When substitutional tantalum on the platinum site (site 1 of 3) in PtS (P42/m) (1/16 substitution) is calculated with DFT-LDA (remark: doubtful: it includes the strain energy of another functional's geometry), the substitution energy is 0.51 eV.

When P substituting for C (next to 6 Ta) in Ta4VC5 (I4/mmm) (1 in 25) is calculated with HSE06 hybrid DFT (remark: doubtful: it includes the strain energy of another functional's geometry), the substitution energy is 2.10 eV.

When substitutional indium on the palladium site (6-fold site) in ZnPd7As2Te2 (C2/m) (1/28 substitution) is calculated with HSE06 hybrid DFT (remark: doubtful: it includes the strain energy of another functional's geometry), the substitution energy is 0.64 eV.

We ran r2SCAN meta-GGA on substitutional cadmium on the gold site (site 3 of 4) in Au8Pd3 (C2/m) (1/24 substitution) and found that its substitution energy is -0.79 eV.

We ran DFT (PBEsol) on substitutional tungsten on the molybdenum site in GaCoMo (F-43m) (1/8 substitution) and found that its substitution energy is 0.20 eV.

We ran r²SCAN+SOC on substitutional palladium on the gold site (next to 8 Au and 4 Cu) in CuAu4 (I4/mmm) (1/20 substitution) (remark: doubtful: it includes the strain energy of another functional's geometry) and found that its substitution energy is -0.40 eV.

We ran HSE06 hybrid DFT on substitutional phosphorus on the selenium site (next to 1 As and 1 Se) in As2Se5 (Fdd2) (1/20 substitution) (remark: doubtful: it includes the strain energy of another functional's geometry) and found that its substitution energy is 1.33 eV.

When substitutional magnesium on the gold site in B11 AuTi (P4/nmm) (1/16 substitution) is calculated with optB88-vdW (remark: doubtful: it includes the strain energy of another functional's geometry), the substitution energy is 0.81 eV.

When P substituting for O (site 1 of 4) in La3ScO6 (Cmc21) (1 in 24) is calculated with DFT (PBEsol), the substitution energy is 6.89 eV.

We ran r2SCAN meta-GGA on substitutional strontium on the barium site in InAg2MgBa (I-4m2) (1/5 substitution) and found that its substitution energy is 0.02 eV.

When Cd substituting for Ga in Ir2ZnGa (Fm-3m) (1 in 8) is calculated with AM05 (remark: doubtful: it includes the strain energy of another functional's geometry), the substitution energy is 2.12 eV.

When Ga substituting for Ge (next to 5 Ni and 4 Pt) in PtNi3Ge2 (P4mm) (1 in 8) is calculated with PET-OMat-S (machine-learned potential), the substitution energy is -0.21 eV.